1. RbPdO6Br in P312, on the lattice of CsPdO6Br: r2SCAN+D3(BJ)-ATM lowest zone-centre optic mode frequency (negative when imaginary) 49.43 cm-1, ε∞ (isotropic average) 4.273, long-wavelength index of refraction (isotropic average) 2.067
2. rhombohedral AlBiO₃, sheared by +6.75% between the [11̄00] and [112̄0] axes: r2SCAN+D3(BJ) lowest zone-centre optic mode frequency (negative when imaginary) 73.25 cm-1, ε∞ (isotropic average) 5.523, long-wavelength index of refraction (isotropic average) 2.350
3. 3R delafossite CuYO₂, ε_biax = +1% in the (112̄0) plane: GGA-PBEsol lowest zone-centre optic mode frequency (negative when imaginary) 123.7 cm-1, ε∞ (isotropic average) 5.036, long-wavelength index of refraction (isotropic average) 2.244
4. Cs₂TeN₂ in R3̄m: BEEF-vdW lowest zone-centre optic mode frequency (negative when imaginary) 52.27 cm-1
5. RhTa₅ in C2/m: PET-OMat-S (machine-learned potential) lowest zone-centre optic mode frequency (negative when imaginary) 107.0 cm-1
6. TeSe2 in C2/m: optB86b-vdW (remark: doubtful: it relaxed to a cell whose proportions differ from the given one's by over 8%) lowest zone-centre optic mode frequency (negative when imaginary) -68.09 cm-1
7. Al₂AgNaS₄ in I4̄: CHGNet 0.3.0 (machine-learned potential) lowest zone-centre optic mode frequency (negative when imaginary) 45.20 cm-1
8. TaGe₂ in P6₄22, fixed TaSi₂ cell: PET-MAD-S 1.6 (machine-learned potential) lowest zone-centre optic mode frequency (negative when imaginary) 114.8 cm-1